Simulation summary

A Co substitutional on Si (Co_Si) in CdAg2SiTeS3 (No. 8) was studied in r²SCAN, against HSE06's band edges, where its defect's donor level, below the conduction-band bottom equals 1.44 eV, its defect's acceptor level, above the valence-band top equals 0.40 eV, its defect's deepest level, from the nearer band edge equals 0.40 eV, its peak of the defect's emission equals 0.97 eV and its defect's classical barrier to capture equals 1.83 eV.

The Ni interstitial (Ni_i) in magnesium cadmium selenide MgCd4Se5 (No. 82) was studied in r²SCAN+rVV10, against HSE06's band edges, where its defect's donor level, below the conduction-band bottom equals 0.27 eV and its defect's deepest level, from the nearer band edge equals 0.56 eV.

Within r²SCAN, against HSE06's band edges, the Cl interstitial (Cl_i) in CdMgSi2P4 (No. 82) is found to have a defect's donor level, below the conduction-band bottom of 0.58 eV and a defect's deepest level, from the nearer band edge of 0.58 eV.

The Cl interstitial (Cl_i) in monoclinic GeP (No. 12) was studied in r²SCAN+rVV10, against HSE06's band edges, where its defect's donor level, below the conduction-band bottom equals 0.63 eV, its defect's acceptor level, above the valence-band top equals 0.49 eV and its defect's deepest level, from the nearer band edge equals 0.49 eV.

The P interstitial (P_i) in magnesium zirconium oxide Mg2ZrO4 (No. 12) was studied in r²SCAN, against HSE06's band edges, where its defect's donor level, below the conduction-band bottom equals 1.86 eV, its defect's acceptor level, above the valence-band top equals 3.70 eV and its defect's deepest level, from the nearer band edge equals 2.61 eV.

The Fe interstitial (Fe_i) in Mg2GeO4 (No. 227) was studied in r²SCAN, against HSE06's band edges, where its defect's donor level, below the conduction-band bottom equals 1.45 eV, its defect's acceptor level, above the valence-band top equals 5.14 eV and its defect's deepest level, from the nearer band edge equals 2.37 eV.

Within r²SCAN, against HSE06's band edges, N on S's site in Mg3HgS4 (P-43m) is found to have a defect's donor level, below the conduction-band bottom of 2.04 eV, a defect's acceptor level, above the valence-band top of 0.94 eV, a defect's deepest level, from the nearer band edge of 0.94 eV, a peak of the defect's emission of 1.48 eV and a defect's classical barrier to capture of 0.83 eV.

A Ru substitutional on As (Ru_As) in realgar (As4S4) was studied in r²SCAN+rVV10, against HSE06's band edges, where its defect's donor level, below the conduction-band bottom equals 1.87 eV, its defect's acceptor level, above the valence-band top equals 0.96 eV, its defect's deepest level, from the nearer band edge equals 0.96 eV, its peak of the defect's emission equals 1.04 eV and its defect's classical barrier to capture equals 1.05 eV.